Calculated properties

* gas-phase reaction CrO2I2 → CrO2I + I: ωB97M(2)//PBE0-D3(BJ) (remark: far from the other functionals) bond dissociation enthalpy at 298 K 247.6 kJ/mol
* gas-phase reaction ReO3Br → ReO3 + Br: ωB97M-V//PBE0-D3(BJ) bond dissociation enthalpy at 298 K 324.4 kJ/mol, Gibbs energy of reaction at 298 K and 1 bar 282 kJ/mol, Gibbs energy of reaction at 500 K and 1 bar 254 kJ/mol, Gibbs energy of reaction at 700 K and 1 bar 226 kJ/mol
* the gas-phase reaction Fe(CO)4(OH2) → Fe(CO)3(OH2) + CO: r²SCAN-D4//PBE0-D3(BJ) (remark: this method missed its lab check; a ground state's spin is unsure) bond dissociation enthalpy at 298 K 131.0 kJ/mol
* gas-phase reaction Si(NMe2)3(NC4H8) → Si(NMe2)3 + NC4H8, NC4H8: pyrrolidino: ωB97M-V//PBE0-D3(BJ) (remark: not checked against measurements) bond dissociation enthalpy at 298 K 417.8 kJ/mol, Gibbs energy of reaction at 298 K and 1 bar 354 kJ/mol, Gibbs energy of reaction at 500 K and 1 bar 310 kJ/mol, Gibbs energy of reaction at 700 K and 1 bar 265 kJ/mol
* gas-phase reaction GeCl(NH2)3 → Ge(NH2)3 + Cl: ωB97M-V//PBE0-D3(BJ) bond dissociation enthalpy at 298 K 414.9 kJ/mol, Gibbs energy of reaction at 298 K and 1 bar 376 kJ/mol, Gibbs energy of reaction at 500 K and 1 bar 348 kJ/mol, Gibbs energy of reaction at 700 K and 1 bar 320 kJ/mol
* gas-phase reaction Y(nPr)3 → Y(nPr)2 + nPr: CCSD(T)//PBE0-D3(BJ) (remark: not checked against measurements) bond dissociation enthalpy at 298 K 284.4 kJ/mol
* gas-phase reaction TaF3Cl2 → TaF2Cl2 + F: r²SCAN-D4//PBE0-D3(BJ) bond dissociation enthalpy at 298 K 561.5 kJ/mol
* gas-phase reaction SiH2(OMe2) → SiH2 + Me2O: PBE0-D3(BJ) (remark: not checked against measurements) bond dissociation enthalpy at 298 K 89.1 kJ/mol, reaction entropy at 298 K and 1 bar 137 J/(mol K)
* the gas-phase reaction Si(NHMe)(NMe2)3 → Si(NMe2)3 + NHMe: ωB97M(2)//PBE0-D3(BJ) (remark: not checked against measurements) bond dissociation enthalpy at 298 K 442.8 kJ/mol
* the gas-phase reaction SiH2Cl2 → SiH2Cl + Cl: CCSD(T)//PBE0-D3(BJ) bond dissociation enthalpy at 298 K 456.4 kJ/mol
* gas-phase reaction Zr(NMe2)4(OH2) → Zr(NMe2)4 + H2O: ωB97M-V//PBE0-D3(BJ) (remark: not checked against measurements) bond dissociation enthalpy at 298 K 31.9 kJ/mol, Gibbs energy of reaction at 298 K and 1 bar -10 kJ/mol, Gibbs energy of reaction at 500 K and 1 bar -38 kJ/mol, Gibbs energy of reaction at 700 K and 1 bar -65 kJ/mol
* gas-phase reaction SiCl3(StBu) → SiCl3 + StBu: ωB97M-V//PBE0-D3(BJ) (remark: not checked against measurements) bond dissociation enthalpy at 298 K 368.6 kJ/mol, Gibbs energy of reaction at 298 K and 1 bar 314 kJ/mol, Gibbs energy of reaction at 500 K and 1 bar 274 kJ/mol, Gibbs energy of reaction at 700 K and 1 bar 235 kJ/mol
* gas-phase reaction BiCl2(NCO) → BiCl2 + NCO: r²SCAN-D4//PBE0-D3(BJ) (remark: not checked against measurements) bond dissociation enthalpy at 298 K 279.8 kJ/mol
* gas-phase reaction Cu(acac)(NMe3) → Cu(acac) + NMe3, acac: acetylacetonato: r²SCAN-D4//PBE0-D3(BJ) (remark: this method missed its lab check) bond dissociation enthalpy at 298 K 134.6 kJ/mol
* gas-phase reaction YCp2(NEtMe) → YCp2 + NEtMe: PBE0-D3(BJ) (remark: not checked against measurements) bond dissociation enthalpy at 298 K 333.9 kJ/mol, reaction entropy at 298 K and 1 bar 205 J/(mol K)
* the gas-phase reaction Hf(NMe2)2 → Hf(NMe2) + NMe2: PBE0-D3(BJ) (remark: not checked against measurements) bond dissociation enthalpy at 298 K 377.6 kJ/mol, reaction entropy at 298 K and 1 bar 185 J/(mol K)